First-principles data

Q: What does HISS+SOC give for the (100) Ga₄InSb₅ surface (I4̄) (thickness t = 14.7 Å)?
A: The computed minimum direct band gap is 1.294 eV.

Task: estimate the vdW-DF2 result for the (010) surface of CdZn2Te3 (Imm2) (13.2 Å film).
Answer: computed minimum direct band gap 1.136 eV

Task: estimate the DFT-HSE06 result for the (101) Al₂BaTe₄ surface (P4/nbm) (thickness t = 13.1 Å).
Answer: computed minimum direct band gap 2.469 eV

Task: estimate the DFT-HSE06 result for the (010) Ga₂In₂N₃As surface (Cm) (thickness t = 3.4 Å).
Answer: computed minimum direct band gap 2.814 eV

Task: estimate the DFT-r2SCAN result for TlCs₂Cl₅ (I4mm).
Answer: computed minimum direct band gap 2.788 eV

Q: What does DFT-r2SCAN give for BaGeO3 (P212121)?
A: The computed minimum direct band gap is 4.476 eV.

Task: estimate the PBEsol+D3(BJ) result for BaSrCdAs2 (Cmc21).
Answer: computed minimum direct band gap 0.522 eV

Task: estimate the DFT-r2SCAN result for MgKSbCl₆ (P312).
Answer: computed minimum direct band gap 3.814 eV

Task: estimate the DFT-HSE06 result for the (112̄0) ScRbTe₂ surface (R3̄m) (thickness t = 8.5 Å).
Answer: computed minimum direct band gap 2.160 eV

Q: What does r²SCAN+D3(BJ)-ATM give for the (100) surface of Rb2TiCl4Br2 (I4/mmm) (7.1 Å film)?
A: The computed minimum direct band gap is 2.255 eV.

Task: estimate the HSEsol result for SrCaCr2O8 (I-4m2).
Answer: computed minimum direct band gap 3.892 eV and harmonic mean of the directional hole effective masses 4.780 m_e

Task: estimate the DFT-r2SCAN result for a (001)-oriented surface of sodium chloride (NaCl) (thickness t = 11.2 Å).
Answer: computed minimum direct band gap 5.955 eV
When bulk NaCl (rock-salt, Fm-3m) is measured, the band gap is 8.5 eV (approximate).